First-principles data

crystal & symmetry & theory & ΔH$_f$ [eV/atom] \\
\hline
orthorhombic Ni$_2$NbSi & No. 31 & DFT-r2SCAN & -0.56 \\